## zincblende InP in F-43m, Cd–Sn defect pair (CdIn–SnIn), charge 0, atom: Cd with 4 P at 2.54 to 2.58 Å, part of the defect
DFT-r2SCAN results
ground-state Bader charge of Cd: 0.60 e

## orthorhombic SrBi2Ta2O9 in Cmc2_1, Si atom occupying a Bi lattice site (SiBi), μi = μi(pure element) for every species
DFT-HSE06 results
remark: not checked against measurements
ΔHf (EF = E_VBM + Eg/2): -3.91 eV
defect charge state q (EF at midgap): 1 e
formation energy at the VBM for charge state +1: -5.79 eV

## individual Ni atom on the (0001) surface of Os
transition-state theory on RPBE with r²SCAN+rVV10's prefactor results
remark: the same calculation in r2SCAN+rVV10 missed its lab check on barriers
hop frequency per pathway in the easiest direction at 25 °C: 2.4e+07 s⁻¹
hop frequency per pathway in the easiest direction at 100 °C: 2.6e+08 s⁻¹
hop frequency per pathway in the easiest direction at 250 °C: 4.1e+09 s⁻¹
hop frequency per pathway in the easiest direction at 400 °C: 1.9e+10 s⁻¹

## a-InGaZnO (In:Ga:Zn = 1:4:1), O atom (bonded to 3 Ga; 2.90 Å from the defect) at an O vacancy holding one H (charge -1; as H on metal; the missing O was bonded to 2 Ga and 1 Zn; nearest metals Zn at 1.6 Å, Ga at 1.7 Å, Ga at 1.9 Å, Ga at 3.2 Å and Ga at 3.2 Å)
LAK on r²SCAN geometries results
remark: such values missed their lab check; a learned potential made the glass; metals trap two of the electrons, and in HSE06 such forms are almost never as stable as charge +1
nuclear quadrupole coupling constant C_Q of ¹⁷O: 3.87 MHz

## a-WO3, reaction W-O + HF → W-F + H-O of one molecule with one W-O bond, at one typical 1.93 Å bond of the attacked WO6 unit, leaving O shared by 2 W with a bond angle of 109°, product-state values
r²SCAN+rVV10 results
remark: a learned potential made the glass; its cells are open ones, with large voids; the attacked bond doesn't fully break
q_Bader(attacked W): 3.15 e
Bader charge q(O) of the leaving atom: -1.22 e
Bader charge on the F atom of the molecule: -0.59 e
atoms-in-molecules (AIM) net charge of the transferred hydrogen: 0.69 e

## TaSi2 (tantalum silicide) in P6_222, yttrium impurity atoms dissolved, rich limits from the elemental reference phases or the onset of spontaneous vacancy formation, neglecting secondary compound phases
PBEsol on r²SCAN geometries results
remark: the same calculation in r2SCAN missed its lab check; this route is in doubt
Q (V_Ta mechanism, equilibrium, Ta-rich, from the most stable site): 8.84 eV
equilibrium activation energy for diffusion by the Ta vacancy mechanism, relative to its most stable site (Si-rich limit): 7.10 eV

## ordered Hf0.5Zr0.5O2 in P-1, Ce atom occupying a Hf lattice site (CeHf), alloy with an ordered atomic arrangement
DFT-r2SCAN results
Bader charge of the Ce atom in charge state 0: 2.41 e
Bader charge of the Ce atom in charge state -1: 2.12 e

## AlH2(CH3) + H2 → AlH3 + CH4 (gas-phase protonolysis)
ωB97M-V//ωB97X-D3(BJ) results
remark: this method missed its lab check on activation energies
activation enthalpy ΔH‡ at 298 K for the singlet pathway from isolated reactants: 110.4 kJ/mol

## missing sulfur atom with 2 added fluorine atoms near the monolayer-WS2/amorphous-HfO2 interface, z = 1.5 Å into the WS2 monolayer, with z = 0 at interface 1
r²SCAN+rVV10 results
remark: one site in one model; includes a wider rearrangement of the stack; not checked against measurements
binding energy (positive if bound) relative to 2 separate atoms of interstitial F 0.9 Å into the amorphous HfO2 (Fermi level at the VBM of monolayer WS2): 0.65 eV
binding energy (positive if bound) relative to 2 separate atoms of interstitial F 0.9 Å into the amorphous HfO2 (Fermi level at mid-gap of monolayer WS2): -1.06 eV
binding energy (positive if bound) relative to 2 separate atoms of interstitial F 0.9 Å into the amorphous HfO2 (Fermi level at the CBM of monolayer WS2): -2.67 eV

## ferroelectric orthorhombic HfO2, La–H defect pair (La_Hf–H_i), charge -1, spin 1/2, about C1 symmetry, nucleus: O with 2 Hf at 2.00 to 2.03 Å and 1 La at 2.40 Å, 2.47 Å from the atom with the most spin
DFT-HSE06 results
remark: this charge is never the stable one; the electron may be partly the host's own
¹⁷O A-tensor eigenvalue of smallest magnitude: -2.88 MHz
¹⁷O principal hyperfine coupling constant (middle by magnitude): -3.06 MHz
largest-magnitude principal value of the ¹⁷O hyperfine tensor: -20.8 MHz
core-polarization contribution to the ¹⁷O isotropic hyperfine coupling constant: 4.55 MHz

## CH3(ad) → CH2(ad) + H(ad) on Al3Sc(111) (Al/Sc-terminated) with CH3 precoverage 8.6 nm⁻², 1.16 nm² surface supercell
harmonic transition-state theory on optB88-vdW//rev-vdW-DF2 results
remark: the same calculation in rev-vdW-DF2 missed its lab check on clean surfaces' barriers
log10 kf(200 °C) in s⁻¹: 2.6
log10 kf(300 °C) in s⁻¹: 4.4
log10 kf(400 °C) in s⁻¹: 5.7
log10 of the backward rate constant in site⁻¹ s⁻¹ at 300 °C and unit coverages: 1.6

## substitutional F at the O site in a-InGaZnO with In:Ga:Zn = 2:2:1, avg. over sites
DD-PBE0 + transition-state theory with r²SCAN prefactors results
remark: a learned potential made the glass; not checked against measurements; a lower hop is often missed; one hop doesn't show how mobile it is
log10 of the lowest-barrier hop rate per second, charge +1, F moving to another site, at 100 °C: -9.5
log10 of the lowest-barrier hop rate per second, charge +1, F moving to another site, at 250 °C: -3.0
log10 of the lowest-barrier hop rate per second, charge +1, F moving to another site, at 400 °C: 0.6